crystal & symmetry & system & functional & remark & result \\
\hline
AsSe₂ & C2/m & Se-site P (site 3 of 4), 1 in every 24 substituted & HSE06+D3(BJ) & - & calculated maximum gap around the Fermi energy 1.094 eV; calculated ε(lowest unoccupied) − ε(highest occupied) 0.000 eV \\
Ga₃InTeSe₃ & Cm & - & MACE-MPA-0+D3(BJ) (machine-learned potential) & without LO-TO splitting & top zone-centre optical mode 272 cm^-1 \\